{"compound": "PdSnYb", "space_group": "P-62m", "method": "DFT-r2SCAN", "reflectance (450 nm) [%]": 49, "reflectance (550 nm) [%]": 51, "reflectance (633 nm) [%]": 54, "reflectance (650 nm) [%]": 53}
{"compound": "Au2F", "space_group": "C2", "method": "DFT-r2SCAN", "reflectance (450 nm) [%]": 33, "reflectance (550 nm) [%]": 38, "reflectance (633 nm) [%]": 44, "reflectance (650 nm) [%]": 45}
{"compound": "F5Ni2", "space_group": "C2/m", "method": "r²SCAN+U", "reflectance (450 nm) [%]": 6, "reflectance (550 nm) [%]": 14, "reflectance (633 nm) [%]": 25, "reflectance (650 nm) [%]": 27}
{"compound": "Mg3Pd2Ga2", "space_group": "R-3m", "method": "DFT-r2SCAN", "reflectance (450 nm) [%]": 55, "reflectance (550 nm) [%]": 55, "reflectance (633 nm) [%]": 68, "reflectance (650 nm) [%]": 70}
{"compound": "C2GaV5", "space_group": "Immm", "method": "DFT-r2SCAN", "reflectance (450 nm) [%]": 53, "reflectance (550 nm) [%]": 53, "reflectance (633 nm) [%]": 55, "reflectance (650 nm) [%]": 56}
{"compound": "GeMg2NY", "space_group": "P4/mmm", "method": "DFT-r2SCAN", "reflectance (450 nm) [%]": 46, "reflectance (550 nm) [%]": 42, "reflectance (633 nm) [%]": 40, "reflectance (650 nm) [%]": 40}
{"compound": "Ba2Ge4InZn3", "space_group": "P-4m2", "method": "DFT-r2SCAN", "reflectance (450 nm) [%]": 58, "reflectance (550 nm) [%]": 52, "reflectance (633 nm) [%]": 52, "reflectance (650 nm) [%]": 53}
{"compound": "FeGa12Y4", "space_group": "Im-3m", "method": "DFT-r2SCAN", "reflectance (450 nm) [%]": 64, "reflectance (550 nm) [%]": 62, "reflectance (633 nm) [%]": 62, "reflectance (650 nm) [%]": 62}